Computed values

monoclinic hafnium(IV) oxide, cadmium-on-hafnium substitution (Cd_Hf), spin magnetic moments of 0 and 1 μB in charge states 0 and -1, respectively by HSE (remark: a lower electronic state was found; one charge is never the lowest (negative U); one vibration describes it poorly; such values missed their lab check) => Huang–Rhys factor in charge state 0, starting from the geometry of charge state -1 29, effective vibrational quantum ħΩ at charge 0 along the generalized coordinate Q between charge states 0 and -1 78 meV, effective vibrational quantum ħΩ at charge -1 along the generalized coordinate Q between charge states 0 and -1 27 meV
quartz (silicon(IV) oxide) in No. 154, silicon self-interstitial (Si_i), total magnetic moment 0 μB for q = +4 and 1 μB for q = +3, metastable configuration at q = +3 by HISS (remark: one charge is never the lowest (negative U); an unsure charge correction; one vibration describes it poorly; such values missed their lab check) => Huang–Rhys factor in charge state +4, starting from the geometry of charge state +3 89, effective vibrational quantum ħΩ at charge +4 along the generalized coordinate Q between charge states +4 and +3 39 meV, effective vibrational quantum ħΩ at charge +3 along the generalized coordinate Q between charge states +4 and +3 22 meV
GaN (gallium mononitride), gold at an interstitial site (Au_i), total magnetic moment 0 μB for q = +1 and 1 μB for q = 0, metastable configuration at q = +1 by r²SCAN (remark: one vibration describes it poorly; such values missed their lab check) => Huang–Rhys factor in charge state +1, starting from the geometry of charge state 0 51, effective vibrational quantum ħΩ at charge +1 along the generalized coordinate Q between charge states +1 and 0 14 meV, effective vibrational quantum ħΩ at charge 0 along the generalized coordinate Q between charge states +1 and 0 20 meV, photoluminescence linewidth at 0 K for recombination of a valence-band hole with the defect in charge state 0 0.34 eV
beta-gallium sesquioxide in No. 12, tellurium-on-oxygen substitution (Te_O), O site type: 4 × Ga at mean 2.01 Å, spin polarization 0 μB at q = +6 and 1 μB at q = +5, metastable minimum used for q = +5 by HSE (remark: it has rearranged away from the named sites; the same atoms are lower as another defect; one charge is never the lowest (negative U); an unsure charge correction; one vibration describes it poorly; from an extrapolated curve; such values missed their lab check) => Huang–Rhys factor in charge state +5, starting from the geometry of charge state +6 46
β-trisilicon tetranitride in No. 176, lead-on-silicon substitution (Pb_Si), spin magnetic moments of 1 and 0 μB in charge states -1 and -2, respectively by HSE (remark: one charge is never the lowest (negative U); it has rearranged away from the named sites; one vibration describes it poorly; such values missed their lab check) => Huang–Rhys factor in charge state -1, starting from the geometry of charge state -2 45, effective vibrational quantum ħΩ at charge -1 along the generalized coordinate Q between charge states -1 and -2 20 meV, Huang–Rhys factor in charge state -2, starting from the geometry of charge state -1 180, effective vibrational quantum ħΩ at charge -2 along the generalized coordinate Q between charge states -1 and -2 15 meV
sinoite (disilicon dinitride oxide), tin-on-silicon substitution (Sn_Si), spin magnetic moments of 1 and 0 μB in charge states -1 and -2, respectively by r²SCAN (remark: one charge is never the lowest (negative U); one vibration describes it poorly; such values missed their lab check) => Huang–Rhys factor in charge state -1, starting from the geometry of charge state -2 62, effective vibrational quantum ħΩ at charge -1 along the generalized coordinate Q between charge states -1 and -2 28 meV, Huang–Rhys factor in charge state -2, starting from the geometry of charge state -1 35, effective vibrational quantum ħΩ at charge -2 along the generalized coordinate Q between charge states -1 and -2 47 meV, photoluminescence linewidth at 0 K for recombination of a valence-band hole with the defect in charge state -2 0.54 eV
α-aluminum(III) oxide, iridium-on-aluminum substitution (Ir_Al), spin magnetic moments of 1 and 0 μB in charge states -3 and -4, respectively by r²SCAN (remark: one charge is never the lowest (negative U); an unsure charge correction; one vibration describes it poorly; such values missed their lab check) => Huang–Rhys factor in charge state -3, starting from the geometry of charge state -4 54, effective vibrational quantum ħΩ at charge -3 along the generalized coordinate Q between charge states -3 and -4 28 meV, Huang–Rhys factor in charge state -4, starting from the geometry of charge state -3 44, effective vibrational quantum ħΩ at charge -4 along the generalized coordinate Q between charge states -3 and -4 36 meV, photoluminescence linewidth at 0 K for recombination of a valence-band hole with the defect in charge state -4 0.53 eV
InGaZnO4 (indium gallium zinc oxide) in No. 10, tin-on-gallium substitution neighboring hydrogen at an interstitial site (Sn_Ga–H_i), ordered cations, spin moment of 1 μB in the +1 charge state and 0 μB in the 0 charge state, with the 0 state in a metastable geometry by DD-r²SCAN (remark: one charge is never the lowest (negative U); the pair isn't bound at some charges; one vibration describes it poorly; such values missed their lab check) => Huang–Rhys factor in charge state +1, starting from the geometry of charge state 0 61, effective vibrational quantum ħΩ at charge +1 along the generalized coordinate Q between charge states +1 and 0 21 meV, effective vibrational quantum ħΩ at charge 0 along the generalized coordinate Q between charge states +1 and 0 27 meV, photoluminescence linewidth at 0 K for recombination of a valence-band hole with the defect in charge state 0 0.42 eV
HfZrO4 (hafnium zirconate) in No. 7, zirconium vacancy (V_Zr), spin magnetic moments of 0 and 1 μB in charge states 0 and -1, respectively by r²SCAN (remark: the same atoms are lower as another defect; a lower electronic state was found; one vibration describes it poorly; such values missed their lab check) => Huang–Rhys factor in charge state 0, starting from the geometry of charge state -1 19, effective vibrational quantum ħΩ at charge 0 along the generalized coordinate Q between charge states 0 and -1 72 meV, effective vibrational quantum ħΩ at charge -1 along the generalized coordinate Q between charge states 0 and -1 31 meV
Si (elemental silicon), yttrium at a substitutional site (Y_Si), spin magnetic moments of 0 and 1 μB in charge states +1 and 0, respectively by HISS (remark: one vibration describes it poorly; from an extrapolated curve; such values missed their lab check) => Huang–Rhys factor in charge state +1, starting from the geometry of charge state 0 45
ZnO (zinc monoxide), rhodium-on-zinc substitution (Rh_Zn), spin magnetic moments of 2 and 3 μB in charge states +1 and 0, respectively by HSE (remark: a lower electronic state was found; one vibration describes it poorly; such values missed their lab check) => Huang–Rhys factor in charge state +1, starting from the geometry of charge state 0 30, effective vibrational quantum ħΩ at charge +1 along the generalized coordinate Q between charge states +1 and 0 39 meV, effective vibrational quantum ħΩ at charge 0 along the generalized coordinate Q between charge states +1 and 0 39 meV